Computed values

tetragonal lead selenide (P4/nmm) / rVV10 (remark: without LO-TO splitting) / highest phonon wavenumber at q = 0 (without LO–TO splitting): 101 cm-1
Al3B2N4Sb (R3m) / r2SCAN (remark: without LO-TO splitting) / highest phonon wavenumber at q = 0 (without LO–TO splitting): 1132 cm-1
Zn5SSe4 (I-4) / PBEsol / V/N: 21.7 Å^3/atom
orthorhombic Ba2CuO3 (Immm), +1.5% biaxial strain parallel to (001) / HSE06 / V/N: 17.3 Å^3/atom